{"formula": "amorphous InGaZnO4 of low density (4.75 g/cm³)", "case": "O atom (bonded to 1 In, 1 Ga and 2 Zn; 2.71 Å from the defect) at an O vacancy holding one H (charge -1; as H on metal; the missing O was bonded to 2 In, 1 Ga and 1 Zn; nearest metals Ga at 1.7 Å, Zn at 2.6 Å, In at 2.6 Å, In at 3.0 Å and Zn at 3.4 Å)", "xc": "LAK on r²SCAN geometries", "remark": "such values missed their lab check; a learned potential made the glass; it may ionize in a larger cell; metals trap two of the electrons, and in HSE06 such forms are almost never as stable as charge +1; includes a lasting rearrangement of the glass", "NQCC C_Q for ¹⁷O [MHz]": 2.00}
{"formula": "amorphous In-Ga-Zn oxide (In:Ga:Zn = 4:2:3)", "case": "O atom (bonded to 2 In and 1 Zn; 3.03 Å from the defect) at an O vacancy (charge 0; the missing O was bonded to 1 In, 1 Ga and 1 Zn; nearest metals Ga at 1.6 Å, Zn at 1.7 Å, In at 2.3 Å, In at 3.0 Å and Zn at 3.1 Å)", "xc": "LAK on r²SCAN geometries", "remark": "such values missed their lab check; a learned potential made the glass", "NQCC C_Q for ¹⁷O [MHz]": 4.78}